formula, space group, case, theory, remark, result
Laves phase KBi2, -, "neutral antisite potassium on the bismuth sublattice, supercell of 24 atoms", revPBE, "doubtful: the k-mesh, or the interpolation on it, may be too coarse", density of states within about 0.4 eV of the Fermi level 0.312 states/eV per atom
Ga2AlAs3(010) surface, Imm2, d_slab = 12.2 Å, vdW-DF-C09, doubtful: it includes the strain energy of another functional's geometry, surface energy 0.79 J/m²
CuNiSe2, P3m1, "neutral vacant nickel site (next to 3 Ni and 3 Se), supercell of 36 atoms", r2SCAN meta-GGA, -, density of states within about 0.4 eV of the Fermi level 0.555 states/eV per atom
Mg2Si, Fm-3m, "(110) surface, 11.2 Å film", r²SCAN+D3(BJ), -, ionization potential 4.08 eV
Bi4SSeTe4, C2/m, "sheet, 1L", DFT-LDA, -, ionization potential 5.44 eV
SnGe2SeTe2, P3m1, "(11-20) surface, 4.2 Å film", HSE06@PBE, -, calculated band gap 1.25 eV
AgCu2Sn, P21/m, -, WC, -, density of states within about 0.2 eV of the Fermi level 0.284 states/eV per atom
Ti2NbN3(10-10) surface, P-3m1, d_slab = 7.8 Å, DFT-LDA, doubtful: it includes the strain energy of another functional's geometry, surface energy 3.25 J/m²
KO3Cl, Pnma, "(100) surface, 6.9 Å film", DFT (PBEsol), -, electron affinity 0.93 eV
SnSSe, P3m1, "substitutional phosphorus on the selenium site (site 2 of 3), 1 out of 12", PBE+D3(BJ), -, substitution energy 1.70 eV
InAl2GaAs3Sb(010) surface, Cm, d_slab = 6.2 Å, PBE0@PBE, -, ionization potential 5.78 eV
NbWO4, Cmmm, -, PET-MAD-S 1.6 (machine-learned potential), without LO-TO splitting, top optical phonon 713 cm⁻¹